DFT results

At the r2SCAN + SOC level, holes in K2PtCl4 (P4/mmm) shows a peak thermoelectric power factor per relaxation time at 300 K of 18 ×10¹⁰ W/(m K² s), a peak thermoelectric power factor per relaxation time at 600 K of 20 ×10¹⁰ W/(m K² s) and a peak thermoelectric power factor per relaxation time at 900 K of 17 ×10¹⁰ W/(m K² s).